First-principles data

Sc₇Si₆S (space group Pmmn) by r²SCAN → magnetic moment per atom 0.00 μB/atom
KHTe₂O₆F₂ (space group P1) by r²SCAN+rVV10 → shear modulus 12 GPa, Young's modulus of elasticity 32 GPa
Hf₃Zr₇TlC₉Sb (space group P3m1) by r²SCAN → V/N 14.5 Å³/atom
SrSc2S4 (space group Cmcm) by r²SCAN+rVV10 → magnetic moment per atom 0.00 μB/atom